Computed values

[HSE06] 4H-SiC, complex of a carbon-on-silicon antisite defect and fluorine on the carbon site (CSi–FC), 4H polytype, charge +2, spin 1/2, on the hexagonal site of Si and the quasi-cubic site of C, about Cs symmetry, nucleus: Si with 4 C at 1.88 to 1.93 Å, 3.03 Å from the atom with the most spin, mean of 2 alike (remark: the isotropic part lacks core polarization): ²⁹Si isotropic hyperfine coupling constant = -30.1 MHz, ²⁹Si anisotropic HFCC A_aniso (A∥ = A_iso + 2A_aniso) = -1.73 MHz
[r2SCAN on HSE06 geometries] m-ZrO₂, complex of fluorine on the oxygen site and silicon on the zirconium site (FO–SiZr), charge 0, spin 1/2, on the O site with 4 Zr at a mean 2.21 Å, about C1 symmetry, nucleus: Si with 3 O at 1.66 to 1.68 Å, part of the defect and with the most spin (remark: this charge is never the stable one; the isotropic part lacks core polarization): ²⁹Si isotropic hyperfine coupling constant = -1575 MHz, ²⁹Si anisotropic HFCC A_aniso (A∥ = A_iso + 2A_aniso) = -60.4 MHz
[HSE06] HfZrO₄ (Pc), complex of silicon on the hafnium site and silicon on the hafnium site (SiHf–SiHf), polar orthorhombic phase, Hf and Zr in alternate (001) planes, charge +1, spin 1/2, about C1 symmetry, nucleus: Si with 4 O at 1.64 to 1.67 Å, part of the defect, 2.88 Å from the atom with the most spin (remark: a lower, rearranged state exists; the isotropic part lacks core polarization): ²⁹Si isotropic hyperfine coupling constant = 2.59 MHz, ²⁹Si anisotropic HFCC A_aniso (A∥ = A_iso + 2A_aniso) = -0.37 MHz
[r2SCAN on HSE06 geometries] β-Si₃N₄ (P6₃/m), rhodium on the silicon site (RhSi), charge -1, spin 1, about C1 symmetry, nucleus: Si with 4 N at 1.66 to 1.75 Å, 3.07 Å from the atom with the most spin (remark: the isotropic part lacks core polarization): ²⁹Si isotropic hyperfine coupling constant = -8.46 MHz, ²⁹Si anisotropic HFCC A_aniso (A∥ = A_iso + 2A_aniso) = -0.73 MHz
[r2SCAN on HSE06 geometries] diamond cubic Si (Fd3̄m), complex of a substitutional tin dopant and a cobalt interstitial (Sn(Si)–Coᵢ), charge +1, spin 1, about C2v symmetry, nucleus: Si with 4 Si at 2.35 to 2.36 Å, 4.53 Å from the atom with the most spin, mean of 4 alike (remark: the isotropic part lacks core polarization): ²⁹Si isotropic hyperfine coupling constant = -4.91 MHz, ²⁹Si anisotropic HFCC A_aniso (A∥ = A_iso + 2A_aniso) = -0.80 MHz
[r2SCAN on HSE06 geometries] cubic InP (F4̄3m), complex of a phosphorus-on-indium antisite defect and silicon on the indium site (PIn–SiIn), charge +2, spin 1/2, about Cs symmetry, nucleus: Si with 4 P at 2.28 to 2.30 Å, part of the defect, 2.28 Å from the atom with the most spin (remark: the isotropic part lacks core polarization): ²⁹Si isotropic hyperfine coupling constant = -23.9 MHz, ²⁹Si anisotropic HFCC A_aniso (A∥ = A_iso + 2A_aniso) = -3.63 MHz
[PBEsol on HSE06 geometries] ZrSiO₄ (I4₁/amd), complex of a hydrogen interstitial and a hydrogen interstitial (Hᵢ–Hᵢ), charge -1, spin 1/2, about C1 symmetry, nucleus: Si with 4 O at 1.61 to 1.64 Å, 3.69 Å from the atom with the most spin (remark: this charge is never the stable one; the isotropic part lacks core polarization): ²⁹Si isotropic hyperfine coupling constant = -2.18 MHz, ²⁹Si anisotropic HFCC A_aniso (A∥ = A_iso + 2A_aniso) = -0.67 MHz
[DD-PBE0 on HSE06 geometries] zinc-blende SiGe, zinc on the silicon site (ZnSi), an ordered alloy, charge -1, spin 1/2, about Cs symmetry, nucleus: Si with 4 Ge at 2.40 Å, 6.02 Å from the atom with the most spin, mean of 2 alike (remark: probably depends on the cell's size; the isotropic part lacks core polarization): ²⁹Si isotropic hyperfine coupling constant = -3.50 MHz, ²⁹Si anisotropic HFCC A_aniso (A∥ = A_iso + 2A_aniso) = -1.72 MHz
[HSE06] HfSiO₄ (I4₁/amd), complex of aluminum on the silicon site and a silicon-on-hafnium antisite defect (AlSi–SiHf), charge 0, spin 1/2, about C1 symmetry, nucleus: Si with 4 O at 1.57 to 1.64 Å, 2.77 Å from the atom with the most spin (remark: a lower, rearranged state exists; the isotropic part lacks core polarization): ²⁹Si isotropic hyperfine coupling constant = 16.4 MHz, ²⁹Si anisotropic HFCC A_aniso (A∥ = A_iso + 2A_aniso) = 0.60 MHz
[HSE06] sinoite (Si₂N₂O), complex of boron on the silicon site and a nitrogen-on-oxygen antisite defect (BSi–NO), charge +1, spin 1/2, about C1 symmetry, nucleus: Si with 4 N at 1.66 to 1.77 Å, 1.75 Å from the atom with the most spin (remark: the isotropic part lacks core polarization): ²⁹Si isotropic hyperfine coupling constant = 30.1 MHz, ²⁹Si anisotropic HFCC A_aniso (A∥ = A_iso + 2A_aniso) = 2.05 MHz
[r2SCAN on HSE06 geometries] zinc-blende GaAs (F4̄3m), complex of nitrogen on the arsenic site and silicon on the gallium site (NAs–SiGa), charge 0, spin 1/2, about Cs symmetry, nucleus: Si with 1 N at 1.83 Å and 3 As at 2.45 to 2.46 Å, part of the defect and with the most spin (remark: this charge is never the stable one; probably depends on the cell's size; the isotropic part lacks core polarization): ²⁹Si isotropic hyperfine coupling constant = -330 MHz, ²⁹Si anisotropic HFCC A_aniso (A∥ = A_iso + 2A_aniso) = -2.18 MHz
[PBEsol on HSE06 geometries] ferroelectric orthorhombic HfO₂, complex of silicon on the hafnium site and an oxygen self-interstitial (Si(Hf)–Oᵢ), charge -1, spin 1/2, about C1 symmetry, nucleus: Si with 6 O at 1.75 to 2.00 Å, part of the defect, 1.76 Å from the atom with the most spin (remark: this charge is never the stable one; the electron may be partly the host's own; the isotropic part lacks core polarization): ²⁹Si isotropic hyperfine coupling constant = 15.6 MHz, ²⁹Si anisotropic HFCC A_aniso (A∥ = A_iso + 2A_aniso) = -0.88 MHz